I-42d AgAlSe2(101) on Fm-3m GeTe(100) was studied in r2SCAN+rVV10 with HSE06 band edges, where its band offset VBM(AgAlSe₂) − VBM(GeTe) equals -1.08 eV and its band offset CBM(AgAlSe₂) − CBM(GeTe) equals 0.95 eV.
Within r2SCAN+rVV10 with HSE06 band edges, a film of LaGaO₃(100) [Pnma] on SrTa₂O₆(100) [Pnma] is found to have a band offset VBM(LaGaO₃) − VBM(SrTa₂O₆) of 0.40 eV and a band offset CBM(LaGaO₃) − CBM(SrTa₂O₆) of 1.10 eV.
a film of CuGaSe₂(101) [I4̄2d] on InGaAs₂(100) [P4̄m2] [zincblende (110)] was studied in r2SCAN+rVV10 with HSE06 band edges, where its band offset VBM(CuGaSe₂) − VBM(InGaAs₂) equals -0.38 eV and its band offset CBM(CuGaSe₂) − CBM(InGaAs₂) equals 0.42 eV.
a film of AlSb(110) [F4̄3m] on BaPdS₂(110) [Cmcm] was studied in r2SCAN+rVV10 with HSE06 band edges, where its band offset VBM(AlSb) − VBM(BaPdS₂) equals 1.08 eV and its band offset CBM(AlSb) − CBM(BaPdS₂) equals 1.43 eV.
a film of BN(0001) [P6₃/mmc] on CuAlS₂(101) [I4̄2d] was studied in r2SCAN+rVV10 with HSE06 band edges, where its band offset VBM(BN) − VBM(CuAlS₂) equals -0.31 eV and its band offset CBM(BN) − CBM(CuAlS₂) equals 2.07 eV.
Within r2SCAN+rVV10 with dielectric-dependent hybrid r2SCAN band edges, a film of SiGe(110) [F4̄3m] on AlGaAs₂(100) [P4̄m2] [zincblende (110)] (remark: not checked against measurements) is found to have a band offset VBM(SiGe) − VBM(AlGaAs₂) of 0.71 eV and a band offset CBM(SiGe) − CBM(AlGaAs₂) of -0.13 eV.
a film of AlAs(110) [F4̄3m] on BaTiO₃(110) [P4mm] was studied in r2SCAN+rVV10 with HSE06 band edges, where its band offset VBM(AlAs) − VBM(BaTiO₃) equals 3.26 eV and its band offset CBM(AlAs) − CBM(BaTiO₃) equals 1.95 eV.
Cmc21 Cs2S3(010) on I-42d CaGeN2(001) was studied in r2SCAN+rVV10 with HSE06 band edges, where its band offset VBM(Cs₂S₃) − VBM(CaGeN₂) equals -0.19 eV and its band offset CBM(Cs₂S₃) − CBM(CaGeN₂) equals -1.78 eV.
Within r2SCAN+rVV10 with HSE06 band edges, F-43m CuBr(100) on I-42d MgGeP2(001) (remark: this method missed its lab check) is found to have a band offset VBM(CuBr) − VBM(MgGeP₂) of 0.63 eV and a band offset CBM(CuBr) − CBM(MgGeP₂) of 0.73 eV.
Within r2SCAN+rVV10 with HSE06 band edges, a film of CsO(010) [Immm] on CsAgO(110) [I4/m] is found to have a band offset VBM(CsO) − VBM(CsAgO) of 1.20 eV and a band offset CBM(CsO) − CBM(CsAgO) of 1.69 eV.
a film of P(010) [Cmce] on PdS(110) [P4₂/m] was studied in r2SCAN+rVV10 with HSE06 band edges, where its band offset VBM(P) − VBM(PdS) equals 0.57 eV and its band offset CBM(P) − CBM(PdS) equals 0.08 eV.
Within r2SCAN+rVV10 with HSE06 band edges, a film of ZrGeO₄(001) [I4₁/a] on ZrO₂(100) [Pca2₁] is found to have a band offset VBM(ZrGeO₄) − VBM(ZrO₂) of -0.38 eV and a band offset CBM(ZrGeO₄) − CBM(ZrO₂) of -0.06 eV.
Within r2SCAN+rVV10, I-42d CuInTe2(110) on F-43m InAs(110) is found to have a band offset VBM(CuInTe₂) − VBM(InAs) of 0.46 eV.
Within r2SCAN+rVV10 with HSE06 band edges, a film of Ta₃N₅(110) [Cmcm] on ZnS(100) [F4̄3m] is found to have a band offset VBM(Ta₃N₅) − VBM(ZnS) of -0.49 eV and a band offset CBM(Ta₃N₅) − CBM(ZnS) of -1.66 eV.
Cmc21 Si2N2O(110) on Pm-3m Ca3PN(110) was studied in r2SCAN+rVV10 with HSE06 band edges, where its band offset VBM(Si₂N₂O) − VBM(Ca₃PN) equals -2.92 eV and its band offset CBM(Si₂N₂O) − CBM(Ca₃PN) equals 2.12 eV.
Within r2SCAN+rVV10, F-43m BeSe(110) on F-43m ZnS(110) is found to have a band offset VBM(BeSe) − VBM(ZnS) of 0.28 eV.